compound & case & functional & remark & result \\
\hline
SiHCl$_{3}$* dissociating into SiHCl$_{2}$* and Cl* on Ru/Si-terminated RuSi (CsCl type) (110) precovered with 2.1 trimethylenemethane per square nanometre & 0.97 nm² cell, tmm: trimethylenemethane & optB88-vdW//rev-vdW-DF2 & not checked against measurements; it may split as it lands & reaction energy with each species adsorbed separately -1.16 eV \\
N$_{2}$H$_{4}$(a) → 2 NH$_{2}$(a) over Ir(100) & - & r²SCAN+rVV10//rev-vdW-DF2 & not checked against measurements & reaction energy with each species adsorbed separately -2.27 eV \\
bond cleavage in adsorbed CH$_{3}$CCH$_{3}$ yielding CH$_{3}$CCH$_{2}$* + H* on the Mo/Si termination of tetragonal MoSi$_{2}$(110) & - & optB88-vdW//rev-vdW-DF2 & not checked against measurements & reaction energy with each species adsorbed separately 0.04 eV \\
amorphous HfAl$_{2}$O$_{5}$ network & reaction Hf-O + NH3 → Hf-NH2 + H-O of one molecule with one Hf-O bond, for a single typical 2 Å bond, target Hf 7-fold coordinated by O, leaving O attached to 1 Al and 2 Hf at 103° and 121° to the bond & PBE0-D3(BJ) on r²SCAN+rVV10 geometries & the same calculation in r2SCAN+rVV10 missed its lab check on reaction energies; a learned potential made the glass; other bonds change too; the search is unsure in glasses with a metal; the attacked bond doesn't fully break & reaction energy ΔE referenced to the isolated molecule and the bare glass, negative if favorable 1.44 eV \\
splitting of CH$_{3}$C(CH$_{3}$)NCHCH* into CH$_{3}$CCH$_{3}$* and CHCHN* on the NiAl(100) surface with aluminum as the outermost layer & - & rev-vdW-DF2 & not checked against measurements & reaction energy with each species adsorbed separately -0.75 eV \\
F-transfer step from adsorbed SiF$_{2}$(CH$_{3}$)$_{2}$ to the Pt(111) surface, SiF$_{2}$(CH$_{3}$)$_{2}$* → SiF(CH$_{3}$)$_{2}$* + F* & - & RPBE//rev-vdW-DF2 & not checked against measurements & reaction energy with each species adsorbed separately 1.44 eV \\
the reaction Ru(cymene)(chd)* + O* → Ru(cymene)* + cyclo[CH(O)CH2CH2CHCHCH]* on Ru(10-11) & chd: 1,3-cyclohexadiene, cymene: p-cymene & rev-vdW-DF2 & this method puts whole depositions too far uphill & reaction energy with each species adsorbed separately -2.34 eV \\
surface reaction CCCC(CF)O* → CCCC(C)O* + F* over θ-CuAl$_{2}$(101) (Al/Cu termination) & - & RPBE//rev-vdW-DF2 & not checked against measurements; the surface itself rearranges & reaction energy with each species adsorbed separately -1.86 eV \\
cleavage of adsorbed SiHOC(CF$_{3}$)(CHC(CF$_{3}$)(O)) into surface-bound hexafluoroacetylacetonate and SiH on the (100) face of rhodium & hfac: hexafluoroacetylacetonate & rev-vdW-DF2 & not checked against measurements & reaction energy with each species adsorbed separately -0.45 eV \\
(0001) surface of LaF$_{3}$ & ligand transfer F* + HI → I* + HF, which hands I to a top La atom (originally bonded to 9 F), 1.33 nm² surface cell & r²SCAN+rVV10 & not checked against measurements; other bonds change too & ΔE (most strongly bound state found → separated products) 0.67 eV \\
cleavage of SiHCl$_{3}$* into SiHCl$_{2}$* and Cl* on CoSi(100) with Co/Si termination and 1.9 preadsorbed Cp per nm² & surface cell area 1.56 nm² & RPBE//rev-vdW-DF2 & not checked against measurements & reaction energy with each species adsorbed separately -0.88 eV \\
otherwise passivated Si(001)-(2×1):H surface & reaction Ga(CH3)2* + H* → GaCH3* + CH4(g) (elimination from an adsorbed fragment; the group's CH3 leaves with the other site's H, and its Ga atom bonds to that site) at neighbouring atoms of two dimers in one row (Si-Ga(CH3)2 and Si-H), 2.36 nm² supercell & HSE06-D3(BJ)//r²SCAN+rVV10 & not checked against measurements & reaction energy to the separated products 0.44 eV; ΔE$_{r}$ to the adsorbed state, before desorption 0.29 eV; ΔE for desorption of the volatile product 0.15 eV \\
the reaction Hf(MeCp)(NH)* + H* → Hf(NH)* + MeCpH* on Hf/N-terminated HfN(100) & MeCpH: 1-methylcyclopentadiene & RPBE//rev-vdW-DF2 & this method puts whole depositions too far uphill & reaction energy with each species adsorbed separately 2.03 eV \\
amorphous La2Si2O7 & reaction Si-O + HBr → Si-Br + H-O of one molecule with one Si-O bond, at one 1.66 Å bond picked for a low transition state, with the attacked Si bonded to 4 O, and the leaving O to 2 Si at an angle of 123° to the bond & r²SCAN+rVV10 & this method missed its lab check on reaction energies; a learned potential made the glass; other bonds change too; the search is unsure in glasses with a metal & reaction energy ΔE referenced to the isolated molecule and the bare glass, negative if favorable 0.32 eV \\
the reaction SiH2I2* → SiHI2* + H* on Si-terminated C54-TiSi2(111) precovered with 3.7 N(CH3)2 per nm² & 1.36 nm² cell & RPBE//rev-vdW-DF2 & not checked against measurements; it may split as it lands; the layer rearranges into a higher form than its reference, and a lower one may exist & reaction energy with each species adsorbed separately 0.75 eV \\
elementary step CH$_{3}$CH$_{2}$I* → C$_{2}$H$_{5}$* + I* on (CH$_{3}$)$_{3}$CN-covered Mo(110) with 2.9 preadsorbed (CH$_{3}$)$_{3}$CN per nm² & surface cell area 1.75 nm² & RPBE//rev-vdW-DF2 & not checked against measurements & reaction energy with each species adsorbed separately -1.31 eV \\
AlH(CH$_{3}$)* → Al(CH$_{3}$)* + H* on the Al-terminated Ni$_{2}$Al$_{3}$(10-11) surface & - & optB88-vdW//rev-vdW-DF2 & this method puts whole depositions too far uphill & reaction energy with each species adsorbed separately -0.17 eV \\
the reaction H2* → 2 H* on Si-terminated tetragonal WSi2(112) precovered with 9.6 Cl per nm² & 1.24 nm² cell & rev-vdW-DF2 & not checked against measurements; a stray imaginary mode, so a lower structure may lie near; the surface itself rearranges; the layer rearranges into a lower form than its reference; the search may have missed a lower arrangement of the layer; may include a further rebuilding of the surface & reaction energy with each species adsorbed separately -0.17 eV \\
amorphous SiC:H with a hydrogen content of 42 at.% (simulation cell Si$_{40}$C$_{44}$H$_{60}$) & reaction Si-Si + H2S → Si-SH + H-Si of one molecule with one Si-Si bond, local environment of one typical 2.31 Å bond: 1 H, 2 C and 1 Si around the attacked Si, 2 C and 2 Si around the departing Si, with angles of 103°, 113° and 114° to the bond at the latter & PBE0-D3(BJ) on r²SCAN+rVV10 geometries & the same calculation in r2SCAN+rVV10 missed its lab check on reaction energies; the glass is a bond-switching model & reaction energy ΔE referenced to the isolated molecule and the bare glass, negative if favorable 0.85 eV \\
adsorbed CHCOH → adsorbed CCOH + adsorbed H on η2-CuAl(001) with Al/Cu termination, lattice axes labelled so that b < c < a & - & RPBE//rev-vdW-DF2 & not checked against measurements & reaction energy with each species adsorbed separately 0.85 eV \\
amorphous Si2N2O & reaction Si-N + HCl → Si-Cl + H-N of one molecule with one Si-N bond, mean over 3 typical bonds & r²SCAN on r²SCAN+rVV10 geometries & the same calculation in r2SCAN+rVV10 missed its lab check on reaction energies; a learned potential made the glass; many such bonds gave no path; at some sites the attacked bond doesn't fully break & reaction energy ΔE referenced to the isolated molecule and the bare glass, negative if favorable 1.55 eV \\
dissociation of adsorbed HF into adsorbed F and H on Si-terminated ZrSi$_{2}$(021), lattice axes ordered c < a < b & - & RPBE//rev-vdW-DF2 & not checked against measurements & reaction energy with each species adsorbed separately -1.47 eV \\
adsorbed MoI$_{4}$ reacting with adsorbed Si to give adsorbed MoI$_{3}$ plus adsorbed SiI on the Si-terminated (110) surface of Mo$_{3}$Si precovered with 17.7 Si per nm² & surface cell area 1.35 nm² & RPBE//rev-vdW-DF2 & this method puts whole depositions too far uphill; the surface itself rearranges; the search may have missed a lower arrangement of the layer & reaction energy with each species adsorbed separately -1.52 eV \\
hydroxylated α-Al$_{2}$O$_{3}$(0001) slab carrying 15.3 bridging OH groups per square nanometre & reaction O-H* + O-La(OH)2* → (O)2La(OH)* + H2O (condensation; following O-H* + LaCp3 → O-La(C5H5)2* + CpH and then O-La(C5H5)2* + H2O → O-La(C5H5)(OH)* + CpH and then O-La(C5H5)(OH)* + H2O → O-La(OH)2* + CpH; the grafted La is bonded to one O and two OH of the surface), 1.37 nm² supercell & HSE06-D3(BJ)//r²SCAN+rVV10 & not checked against measurements & reaction energy to the separated products 1.53 eV; reaction energy to the infinitely separated products, at the most favorable site found 1.25 eV; ΔE$_{r}$ to the adsorbed state, before desorption 0.52 eV; ΔE for desorption of the volatile product 1.01 eV \\